## Mn3 N2, (101)-oriented slab, around 11 angstroms thick, outermost manganese swapped out for cobalt
HSE03 results
net magnetic moment μ: 1.7 μ_B/atom

## N1 Np1(001) surface (Fm-3m), film 4.8 angstroms in thickness
DFT (LDA) results
net magnetic moment μ: 1.9 μ_B/atom

## Fe3Ga, (10-10) film, about 13 Å thick, with Ni for the outermost Fe
BEEF-vdW results
net magnetic moment μ: 1.5 μ_B/atom

## Fe1 Ga1 Mn2(110) surface (Fm-3m), film 8.2 angstroms in thickness
HSE12 results
net magnetic moment μ: 2.7 μ_B/atom

## MoMnFeAl (F-43m), (110) surface, 4.1 Å film
rMS-RPBEl results
remark: doubtful
net magnetic moment μ: 1.0 μ_B/atom

## Ag1 Al1 Cu2 Ni1 (Pm)
MS-B86bl results
net magnetic moment μ: 0.1 μ_B/atom

## Mn2 S6 Sn1 (C2/m), 2D sheet, 2-layer
DFT (LDA) results
net magnetic moment μ: 0.7 μ_B/atom

## MgNbCo2 (P4/mmm), (110) surface, 4.3 Å film
hybrid DFT (HSE06) results
net magnetic moment μ: 0.4 μ_B/atom

## Ni1 Pt3 Rh3 (Cmcm)
DFT (PBEsol) results
net magnetic moment μ: 0.2 μ_B/atom

## Al2 Co4 Ru1 Si3 (Amm2)
DFT (PBEsol) results
net magnetic moment μ: 0.2 μ_B/atom

## Mo1 Ta6, (10-11)-oriented slab, ~8 Å slab cut parallel to {653} of the cubic parent structure, with V occupying the outermost Ta sites
hybrid DFT (HSE06) results
net magnetic moment μ: 0.2 μ_B/atom

## AmP (Fm-3m), (110) surface, 6.0 Å film
hybrid DFT (HSE06) results
net magnetic moment μ: 3.0 μ_B/atom

## Co2 Ni1(100) surface (I4/mmm), film 3.7 angstroms in thickness
DFT (PBEsol) results
net magnetic moment μ: 1.4 μ_B/atom

## Ta3V3SiGe2 (P-62m)
mBEEF results
net magnetic moment μ: 0.4 μ_B/atom

## Co5Ni (P-62m), (10-10) surface, 11.1 Å film
r²SCAN+rVV10 results
net magnetic moment μ: 1.7 μ_B/atom

## Mg1 Mn1 Zn6 (Amm2)
hybrid DFT (HSE06) results
net magnetic moment μ: 0.4 μ_B/atom